DFT results

When CH3C(CH2)N on the mixed cobalt/silicon-terminated CoSi (100) surface is calculated with rev-vdW-DF2, the shortest C–Co bond length between adsorbate and surface is 2.06 Å, the shortest N–Si bond length between adsorbate and surface is 1.77 Å, the shortest N–Co bond length between adsorbate and surface is 1.99 Å, the longest C–H bond in the adsorbed species is 1.11 Å, the C–C bond length in the adsorbate is 1.49 Å and the d_C–N of the adsorbed species is 1.31 Å.

When CHNH2/Co(0001) is calculated with rev-vdW-DF2, the shortest C–Co bond length between adsorbate and surface is 1.89 Å, the shortest N–Co bond length between adsorbate and surface is 2.06 Å, the d_C–H of the adsorbed species is 1.15 Å, the d_C–N of the adsorbed species is 1.42 Å and the d_N–H of the adsorbed species is 1.02 Å.

We ran rev-vdW-DF2 on CH3CH(CH3)NCHCHNC(CH)CH3 on the mixed aluminum/cobalt-terminated CoAl (110) surface and found that its shortest C–Co bond length between adsorbate and surface is 1.97 Å, its shortest C–Al bond length between adsorbate and surface is 2.27 Å, its shortest N–Al bond length between adsorbate and surface is 1.90 Å, its shortest N–Co bond length between adsorbate and surface is 2.01 Å, its maximum C-C bond length within the adsorbate is 1.53 Å and its longest C–N bond in the adsorbed species is 1.50 Å.

When CO2 adsorbed on bare CoSi2(111), ending in a Si-Co-Si trilayer (coverage 0.91 per nm², intact) is calculated with vdW-DF2, the shortest bond from adsorbate C to surface Co is 1.91 Å.